Simulation summary

Cl2NbSe2, two-dimensional structure, -1% in-plane uniaxial strain perpendicular to the shortest lattice vector by r2SCAN -> electron effective mass m* 1.28 m₀
AgH4C2N3S2 (space group P21/c, no. 14) by rVV10 -> electron effective mass m* 1.80 m₀
Cd3SeTe4Zn2 (space group Cm, no. 8), 1.5 GPa by SG4 -> electron effective mass m* 0.07 m₀
Pt3Si3Ti2Zr (space group P3m1, no. 156) by r2SCAN -> electron effective mass m* 0.51 m₀
BrLiO2 (space group P42/ncm, no. 138) by r²SCAN+D3(BJ) -> electron effective mass m* 0.99 m₀
Be3N2 (space group P63/mmc, no. 194), (0001) plane strained biaxially by +3%, remaining dimensions unchanged by rMS-RPBEl -> electron effective mass m* 0.34 m₀
Br2CsH (space group I4/mcm, no. 140), +2.25% shear deformation between [110] and [001] by PBEsol -> electron effective mass m* 0.35 m₀
C4H4N8 (space group P21/c), at 1 GPa by r²SCAN+D3(BJ) -> electron effective mass m* 1.51 m₀
CaH6LuNa (space group P-6, no. 174), (11-20) in-plane biaxial strain of -0.8% by r²SCAN+rVV10 (remark: doubtful) -> electron effective mass m* 1.04 m₀
GeSi6Sn (space group I-4, no. 82), (100) in-plane biaxial strain of +2.4% by HSE06 -> electron effective mass m* 0.26 m₀
Cl6Cs2HgPb (space group Fm-3m, no. 225), uniaxial strain ∥ [111]: -3.6%, transverse dimensions constant by TASK (remark: doubtful) -> electron effective mass m* 0.30 m₀
CdO3Zr (space group Pnma, no. 62) by r2SCAN -> electron effective mass m* 0.37 m₀
YIn2AlN4 (space group P4/mmm) by PBEsol (remark: doubtful: the gap is so narrow that the bands may be inverted) -> electron effective mass m* 0.06 m₀
Hf2N2Se (space group P63/mmc, no. 194), (0001) in-plane biaxial strain of -0.8% by mBJ -> electron effective mass m* 0.44 m₀
BCaF5 (space group Pmn21, no. 31) by rSCAN -> electron effective mass m* 0.78 m₀
C26H8F4N4S2 (space group P21/c) by r²SCAN+D3(BJ) (remark: doubtful) -> electron effective mass m* 1.84 m₀
AgSeTeY (space group R-3m, no. 166) by r2SCAN -> electron effective mass m* 0.56 m₀
F3PS (space group Pmn21, no. 31), 2 GPa by HSE06+D3 -> electron effective mass m* 0.58 m₀
AlMgScTe4 (space group I-4, no. 82), uniaxial strain ∥ [110]: +1%, transverse dimensions constant by r2SCAN -> electron effective mass m* 0.58 m₀
Ac2HfN2S2 (space group I4/mmm, no. 139) by r²SCAN+SOC -> electron effective mass m* 0.40 m₀
Cd2MgTe7Zn4 (space group R3m, no. 160), (0001) in-plane biaxial strain of +1.5% by PBEsol -> electron effective mass m* 0.08 m₀
SSe3Zn4 (space group Pmm2, no. 25) by HSE06 -> electron effective mass m* 0.15 m₀
CaF6RbRh (space group F-43m, no. 216) by PBEsol -> electron effective mass m* 1.76 m₀
PbSSe3Zn3 (space group Pmm2, no. 25), under uniaxial strain of +0.5% in the [010] direction by PBEsol -> electron effective mass m* 0.28 m₀
Sr4PBiS (space group I4mm), at 1 GPa by GLLB-SC -> electron effective mass m* 0.17 m₀
NaO3Ta (space group Pnma, no. 62), 3 GPa by SG4 -> electron effective mass m* 1.38 m₀
LiScPb2O6 (space group P-31m) by r2SCAN -> electron effective mass m* 0.34 m₀
O2Sn (space group Fd-3m, no. 227), +1.5% shear deformation between [110] and [001] by r2SCAN -> electron effective mass m* 0.34 m₀; vs expt.: unstrained O2Sn (P42/mnm): electron mass 0.3 m_e (density-of-states)
wakefieldite (O4VY), (100) in-plane biaxial strain of +2% by r2SCAN -> electron effective mass m* 1.22 m₀
Mg3O6Sn2Zn (space group P4mm, no. 99), 3 GPa by r²SCAN+D3(BJ) -> electron effective mass m* 0.30 m₀
Al3As2BP2 (space group Pm, no. 6) by PBEsol -> electron effective mass m* 0.36 m₀
BaIn4O8Sr (space group P-31m, no. 162) by r2SCAN -> electron effective mass m* 0.30 m₀